At the Boltzmann equation in r²SCAN+U level, LaMoO3 (Pnma) (temperature: 300) shows a mean fractional linewidth ⟨Γ/ω⟩ at room temperature from the r2SCAN+U phonon Boltzmann equation of 2.20 % and a relative contribution of phonon coherences to the lattice thermal conductivity at room temperature (BTE, r2SCAN+U) of 7.10 %.
According to Boltzmann equation in r²SCAN+U, FeMg14CaO16 (Pmmm, #47) has a mean fractional linewidth ⟨Γ/ω⟩ at room temperature from the r2SCAN+U phonon Boltzmann equation of 1.07 %.
At the Boltzmann equation in r²SCAN+U level, VIn3O6 (R3, #146) (temperature: 300) shows a mean fractional linewidth ⟨Γ/ω⟩ at room temperature from the r2SCAN+U phonon Boltzmann equation of 2.50 % and a relative contribution of phonon coherences to the lattice thermal conductivity at room temperature (BTE, r2SCAN+U) of 5.00 %.